First-principles data

PbGeTeO6 [P312] / a calculation of effective masses (r2SCAN on HSE06's structure, without spin-orbit coupling) / ⟨mh*⟩ (r²SCAN): 0.70 m_e / electron effective mass for density of states calculations: 0.43 m_e / effective electron mass mn* in the direction of lowest mass: 0.41 m_e / m*e along the heaviest axis: 0.53 m_e / CB to CB+1 separation ΔE at the CBM k-point: 2.71 eV / DOS effective mass md* for holes: 1.15 m_e
PbSb2O6 [P-31m] / a calculation of effective masses (r2SCAN on HSE06's structure, without spin-orbit coupling) / ⟨mh*⟩ (r²SCAN): 0.73 m_e / electron effective mass for density of states calculations: 0.42 m_e / effective electron mass mn* in the direction of lowest mass: 0.38 m_e / m*e along the heaviest axis: 0.58 m_e / CB to CB+1 separation ΔE at the CBM k-point: 2.88 eV / DOS effective mass md* for holes: 1.16 m_e